First-principles data

silanol-terminated SiO₂ (α-cristobalite, (101) face) with 4.9 single ≡Si–OH sites per nm², O atom (in C2H5OSb; bonded to C and Sb) of the adsorbed product of the step O-Sb(OEt)2* + H → O-Sb(OEt)* + EtOH (earlier: Sb(OEt)3 binds at O-H and loses OEt as EtOH), adsorption density 0.61 nm⁻² by PBEsol ΔSCF on r²SCAN+rVV10 geometries (remark: not checked against measurements; the product may have lower forms; less sure, as electrons probably drifted into a level that the hole pulls down) -> core-level O 1s binding-energy shift (relative to O bonded to C and Sb in gaseous Sb(OEt)3) -0.19 eV
adsorbed CF₂ on Si(111):OH with every surface Si site bearing one OH, molecular adsorbate, areal density 0.87 nm⁻² by HSE06-D3//r²SCAN+rVV10 (remark: not checked against measurements; an idealized termination; at best metastable, as a reacted form is lower in r2SCAN+rVV10) -> adsorption energy, defined as E(adsorbate/surface) − E(surface) − E(free adsorbate) -0.38 eV
Si2N2O [Cmc21], Co on Si's site, charge +1, spin 3, about C1 symmetry, nucleus: Si with 1 O at 1.61 Å and 3 N at 1.71 to 1.75 Å, 3.09 Å from the atom with the most spin by PBEsol on HSE06 geometries (remark: not a gapped ground state in this method; the isotropic part lacks core polarization) -> isotropic part of the ²⁹Si hyperfine tensor 0.76 MHz, ²⁹Si anisotropic hyperfine parameter b (with A∥ = a + 2b) -0.41 MHz
intermediate, acid hydrolysis of Ge-Si in Ge(OH)₃-SiH₃ by H₃O⁺ (aq), SiGe cluster model, 3 further explicit waters, etchant at 1 mol/L, dissociative path; at this point: with the bond broken and nothing in its place by B3LYP-D4/C-PCM -> r(Ge–Si_leaving) 3.188 angstrom
In₀.₅Ga₀.₅As(110) surface carrying 11.0 adsorbed chlorine atoms per nm², with no adsorbates beforehand, reaction HCl(g) → Cl(surface) + 1/2 H2(g), surface unit cell of 1.46 nm² by rev-vdW-DF2//r²SCAN+rVV10 (remark: r2SCAN+rVV10 missed its lab check on metals; a rebuilt layer, which a real surface needn't reach; the alloy is an ordered stand-in) -> average reaction energy from zero to this coverage -0.70 eV
W [Im-3m], free-standing 1.12 nm thick (110) film, 5 atomic layers, with 7 Cl atoms/nm² adsorbed in an ordered layer on the top face, 300 K, current along [1-1-1] by r²SCAN (remark: not checked against measurements; the adsorbed atoms are so close that they probably repel and overlap) -> width-normalised Sharvin conductance G_Sh/W 12.4 G₀/nm, ballistic conductance per unit area 0.858 ×10¹⁵ S/m², ballistic conductance per area normalized to the bulk value 1.03, bulk-normalized conductivity (CRTA, same τ as bulk) 0.685, G_bal/G_bal,clean along the same crystal direction 0.757
O₂ on unpassivated IrO₂(110), molecular adsorbate, areal density 0.83 nm⁻² by vdW-DF2 (remark: the thin slab distorts) -> shortest O_ads–Ir_surf bond distance 2.04 angstrom
cobalt (Co) [Fm-3m, no. 225], Cu impurity on the (111) surface, Cu adatom in a terrace hcp hollow of the unreconstructed stepped (332) surface, 11.3 Å terraces separated by close-packed B steps with triangular microfacets, one adatom per 7.3 Å of step by RPBE on rescaled PBEsol geometries -> magnetic moment on the Cu atom 0.1 μ_B